Compound; Symmetry; Theory; Result
TlCeCoS3; P21/m; r2SCAN+rVV10; DOS(EF) (with SOC) 1.15 per eV per atom
Cr5Te8; P-3m1; r2SCAN+rVV10; DOS(EF) (with SOC) 0.31 per eV per atom
La2Ni3IrSi4; P-4m2; r2SCAN; "DOS(EF) (with SOC) 0.47 per eV per atom; E_coh with spin-orbit coupling 5.50 eV/atom"
ScMgAu6; C2/m; r2SCAN; DOS(EF) (with SOC) 0.39 per eV per atom
VWMnCo9; R3m; r2SCAN; "DOS(EF) (with SOC) 0.76 per eV per atom; E_coh with spin-orbit coupling 4.68 eV/atom"
RbCaMn2I8; P-3; r2SCAN+U+rVV10; DOS(EF) (with SOC) 0.58 per eV per atom
BaSr2Al2Sb4; C2/m; r2SCAN+rVV10; DOS(EF) (with SOC) 0.05 per eV per atom
TaSiP; P4/nmm; r2SCAN; "DOS(EF) (with SOC) 0.24 per eV per atom; E_coh with spin-orbit coupling 5.84 eV/atom"
Zr6SnBi2; P-62m; r2SCAN; DOS(EF) (with SOC) 0.28 per eV per atom
Y3BBi; Cmmm; r2SCAN+rVV10; DOS(EF) (with SOC) 0.43 per eV per atom
Sr2Pd4Ge3Sb; P-4m2; r2SCAN; DOS(EF) (with SOC) 0.45 per eV per atom
CuPtAsO6; P-31c; r2SCAN; DOS(EF) (with SOC) 0.39 per eV per atom